{"compound": "molybdenum diselenide", "system": "vanadium at the molybdenum position in a sheet, x_V = 8.33%", "method": "DFT (LDA)", "theoretical maximum bandgap in the neighbourhood of the Fermi energy [eV]": 1.517, "theoretical energy separation between the highest filled and lowest empty states [eV]": 0.000}